First-principles data

Formula, Case, Theory, Remark, Reactant adsorption energy (negative if bound) [eV], "Reaction energy ΔE, separated reactants → separated products [eV]", "Reaction energy ΔE, separated reactants → adsorbed products (before desorption) [eV]", Energy of desorption of the gaseous product [eV]
H-terminated Si(001)-(2×1) under +1.5% biaxial strain, "reaction GeH4(g) + H* → GeH3* + H2(g) (exchange with a surface group; the molecule's Ge atom gives one of its own H atoms to the leaving group, and takes the surface's) at a surface Si atom, A = 2.44 nm² per surface cell", ωB97M-V//r2SCAN+rVV10, not checked against measurements, -0.28, -0.25, -0.29, 0.04